cubic BAs, La atom occupying a B lattice site, neutral, La relaxed off the site
functional: r2SCAN meta-GGA
remark: its structure depends on the supercell's size
distance from La to As (the 3 nearest As among the neighbors of La and of its starting site): 2.61 Å
distance from La to B (the 3 nearest B among the neighbors of La and of its starting site): 2.80 Å
distance from La to As (the 4th nearest As among the neighbors of La and of its starting site): 2.96 Å